Crystal	System	Functional	Remark	Specific surface energy (mean of both faces) [J/m2]	Relative energy ΔE referenced to monoclinic P21/c bulk [meV per cation]	abs. face-to-face vacuum-level offset [eV]
free-standing (101) slab of monoclinic (P21/c) HfO2 with 12 cation layers	pristine surface	LDA on r²SCAN+rVV10 geometries	not checked against measurements	2.01	427.1	0.01